DFT results

| Crystal | Space group | Case | Functional | Average phonon linewidth-to-frequency ratio at 300 K from the Boltzmann transport equation with r2SCAN [%] | Proportion of κL due to wave-like phonon tunnelling at 300 K (Boltzmann equation, r2SCAN) [%] |
|---|---|---|---|---|---|
| monoclinic Mg₂NiTa₂O₈ | C2/m, monoclinic | temperature: 300, grain: 50 | Boltzmann equation in r2SCAN | 2.54 | 4.45 |